crystal & space group & method & result \\
\hline
Ni15BeSi24 & P3m1 & r2SCAN & density 5.07 g/cm³; energy above competing phases 41 meV/atom; cohesive energy 4.99 eV/atom; states at Fermi level 0.23 per eV per atom \\
Fe8Ni & R-3 & r2SCAN & density 8.04 g/cm³; energy above competing phases 6 meV/atom; cohesive energy 4.70 eV/atom; states at Fermi level 0.47 per eV per atom \\
CeZr$_{3}$O$_{8}$ & I$\bar{4}$2m, no. 121 & r2SCAN & density 6.32 g/cm³; energy above competing phases 55 meV/atom; cohesive energy 7.33 eV/atom \\
Cs$_{3}$AuGe$_{4}$ & Pmmn, no. 59 & r2SCAN & density 4.99 g/cm³; energy above competing phases -54 meV/atom; cohesive energy 2.97 eV/atom \\